crystal; symmetry; system; method; remark; result
HfTiSSe3; P3m1; -; rev-vdW-DF2; -; electronic density of states near the Fermi level (within about 0.4 eV) 0.225 states/eV per atom
In₂Al₅As₅Sb₂; R3m; -; PET-OMAD-S (machine-learned potential); -; average volume per atom 25.9 A^3/atom
Hf₄ZrSnS₁₂; -; 2D sheet; HSEsol; -; valence band maximum below the vacuum level 7.04 eV
NiZnSn₂; P-3m1; -2% equibiaxial strain in (0001); PBEsol; doubtful; energy relative to the unstrained structure 8.788 meV/atom